HSE gives cesium tetrafluoroaluminate (CsAlF4) (P4/mmm) (on the lattice of RbAlF4) a calculated smallest direct gap of 10.07 eV.
r²SCAN+rVV10 gives Ge2Y2S5 (P-3m1) a calculated smallest direct gap of 1.065 eV.